First-principles data

When LiYS₂ in C2/m is calculated with r2SCAN+rVV10, the energy of formation is -2.1 eV/atom.
We ran r2SCAN on Mo₃Ga₂B₄ in Immm and found that its energy of formation is -0.3 eV/atom.
When NaAgSc2O4 in P-3m1 is calculated with r2SCAN+rVV10, the energy of formation is -2.9 eV/atom.
When LiZr₃Zn₄ in Im-3m is calculated with r2SCAN, the energy of formation is -0.2 eV/atom.
When ThMnSi in Pnma is calculated with r2SCAN, the energy of formation is -0.6 eV/atom.
When Au2Al3O6 in P-62m is calculated with r2SCAN, the energy of formation is -2.2 eV/atom.
When InH₂F₅ in P2₁/m is calculated with HSE06+D3, the energy of formation is -2.1 eV/atom.
We ran r2SCAN+rVV10 on Al₇RuWSi₁₅O₄₂(O₂)₃ in P1 and found that its energy of formation is -2.8 eV/atom.
We ran r2SCAN on BiWSbO₆ in C2 and found that its energy of formation is -1.8 eV/atom.
When Zr₁₂C₈S₅ in R3m is calculated with r2SCAN, the energy of formation is -1.3 eV/atom.
We ran r2SCAN on NiPtGe₂ in Pmn2₁ and found that its energy of formation is -0.4 eV/atom.
When ThCo2AsN in Cmcm is calculated with r2SCAN, the energy of formation is -0.8 eV/atom.
When LiAg2CuSi2S6 in Pc is calculated with HSE06, the energy of formation is -0.7 eV/atom.
When Rb₂PdPtS₃ in Fmmm is calculated with r2SCAN+rVV10, the energy of formation is -0.9 eV/atom.
When BiSbF7 in P1 is calculated with HSE06, the energy of formation is -2.4 eV/atom.
We ran r2SCAN+rVV10 on KSmTe₂ in R-3m and found that its energy of formation is -1.7 eV/atom.
We ran HSEsol on BAs₃O₆ in P-1 and found that its energy of formation is -1.5 eV/atom.
When Cs2BeAlTiO4(AsO4) in Pc is calculated with HSE06, the energy of formation is -2.4 eV/atom.
We ran r2SCAN on Fe₆CoPd₃ in C2/m and found that its energy of formation is -0.1 eV/atom.
We ran r2SCAN on CoTe₃ in R-3 and found that its energy of formation is 0.0 eV/atom.
We ran r2SCAN on NaSbO₂ in Ccc2 and found that its energy of formation is -1.6 eV/atom.
We ran r2SCAN+rVV10 on W₃SbSe₅ in Cm and found that its energy of formation is -0.4 eV/atom.
We ran rev-vdW-DF2 on TaSe₃ in P2₁/m and found that its energy of formation is -0.6 eV/atom.
We ran r2SCAN on Ag₁₂AuV₁₁F₇₂ in P2/m and found that its energy of formation is -2.4 eV/atom.
We ran r2SCAN+rVV10 on Au₂ThBr₄Cl₂ in P4₂/mnm and found that its energy of formation is -1.1 eV/atom.
When NaSi₂P₃ in C2/c is calculated with r2SCAN, the energy of formation is -0.4 eV/atom.
When Zr4ON3 in R-3m is calculated with r2SCAN, the energy of formation is -2.1 eV/atom.
We ran r2SCAN+rVV10 on KAlTeSe in Fmmm and found that its energy of formation is -1.1 eV/atom.
When Sc8RhTi31N40 in P4/m is calculated with r2SCAN, the energy of formation is -1.9 eV/atom.
When CsK₃Ba₈O₁₀ in P-3m1 is calculated with r2SCAN+rVV10, the energy of formation is -2.4 eV/atom.
When Cs₃Ga₁₃As₁₀ in P4₂/mmc is calculated with r2SCAN, the energy of formation is -0.4 eV/atom.
When ThNiGe₂ in Cmcm is calculated with r2SCAN, the energy of formation is -0.8 eV/atom.